Calculated properties

DFT (r2SCAN) predicts that the (311) twin/matrix interface in β-Sn (remark: not checked against measurements; r2SCAN puts another bulk phase lower; may depend on the cell's size; the boundary is a wide layer) has a reversible work of separation into plain, relaxed crystal faces of 0.65 J/m².
DFT (r2SCAN) predicts that a twin boundary on the (21-34) plane of WC-structure WC (remark: not checked against measurements) has a reversible work of separation into plain, relaxed crystal faces of 4.77 J/m² and a bulk work of separation W_sep for the same planes as the GB of 8.89 J/m².
DFT (r2SCAN) predicts that the Σ37 (43-70) twin boundary in WC-type TaN (remark: not checked against measurements) has a reversible work of separation into plain, relaxed crystal faces of 4.49 J/m² and a bulk work of separation W_sep for the same planes as the GB of 6.69 J/m².
DFT (r2SCAN) gives the Nb (bcc) Σ57[1-10](558) STGB (remark: not checked against measurements; may depend on the cell's size) a reversible work of separation into plain, relaxed crystal faces of 4.30 J/m².
DFT (r2SCAN) gives the Σ79 (10 7 3)[-111] symmetric tilt grain boundary in bcc W (remark: not checked against measurements) a reversible work of separation into plain, relaxed crystal faces of 4.88 J/m² and a bulk work of separation W_sep for the same planes as the GB of 7.60 J/m².
DFT (r2SCAN) gives the Σ37 (610)[001] symmetric tilt grain boundary in fcc Au (remark: not checked against measurements; a lower structure may exist) a reversible work of separation into plain, relaxed crystal faces of 1.78 J/m².